Formula & Space group & Functional & Plasma frequency along the b axis [eV] & Plasma energy along the c direction [eV] & Free-carrier plasma frequency along the direction where it is highest [eV] \\
\hline
hexagonal BaZrSe3 & P63/mmc & r²SCAN+rVV10 & 0.42 & 0.35 & 0.42 \\
Hf$_{3}$LiS$_{6}$ & No. 164 & r²SCAN+rVV10 & 3.35 & 0.24 & 3.35 \\